Computed values

| Compound | Symmetry | System | Method | Result | expt. |
|---|---|---|---|---|---|
| fluorite-type CoSi2 | - | +0.75% biaxial strain in the (001) plane | DFT-PBE | mass density 4.943 g/cm³; nearest-neighbor distance averaged over all atoms 2.324 angstrom; shortest center-to-vertex distance in the Si coordination polyhedron 2.324 angstrom; longest Si–X distance (X = first-shell neighbor) 2.324 angstrom; (001) out-of-plane strain -0.948 % | unstrained CoSi2 (cubic, Fm-3m): density 4.9 g/cm³ (298 K) |
| In4AlN5 | R3m, #160 | - | DFT-r2SCAN | mass density 6.338 g/cm³; nearest-neighbor distance averaged over all atoms 2.075 angstrom; a 3.445 angstrom; unit-cell parameter c 42.54 angstrom; average distance from the N site to its 4 nearest neighbors 2.117 angstrom | - |
| CdBeSeTe | P3m1, #156 | - | DFT-PBE | mass density 5.220 g/cm³; nearest-neighbor distance averaged over all atoms 2.485 angstrom; a 4.125 angstrom; unit-cell parameter c 7.080 angstrom; average distance from the Be site to its 4 nearest neighbors 2.451 angstrom | - |
| Mg2AsBr | P3m1 | - | PBE+D3(BJ) | mass density 3.262 g/cm³; nearest-neighbor distance averaged over all atoms 2.584 angstrom; a 4.241 angstrom; unit-cell parameter c 19.95 angstrom; Mg-site bond distance averaged over the first neighbor shell 2.610 angstrom | - |
| Mg2CdZnTe4 | Cm, #8 | - | DFT-PBE | mass density 4.548 g/cm³; nearest-neighbor distance averaged over all atoms 2.755 angstrom; a 14.95 angstrom; length of lattice vector b 9.091 angstrom; unit-cell parameter c 10.88 angstrom; lattice angle β of the conventional cell 133.3 deg | - |
| Nb2SiAs | P63/mmc, #194 | - | DFT-r2SCAN | mass density 6.847 g/cm³; nearest-neighbor distance averaged over all atoms 2.552 angstrom; a 3.663 angstrom; unit-cell parameter c 12.06 angstrom; average distance from the Si site to its 6 nearest neighbors 2.503 angstrom | - |
| VNbO4 | P-421m, #113 | spins alternating (100) planes | DFT-PBEsol | mass density 5.350 g/cm³; nearest-neighbor distance averaged over all atoms 1.957 angstrom | - |
| pyrochlore Y2Hf2O7 | - | -1% uniaxial strain along [001] | DFT-r2SCAN | mass density 7.598 g/cm³; nearest-neighbor distance averaged over all atoms 2.110 angstrom; shortest center-to-vertex distance in the O coordination polyhedron 2.055 angstrom; longest O–X distance (X = first-shell neighbor) 2.256 angstrom; average lateral strain 0.248 % | - |